Calculated properties

rev-vdW-DF2 predicts that NbPt₂Se₃Te₃ (No. 8) has a mean atomic volume of 24.6 Å³ per atom.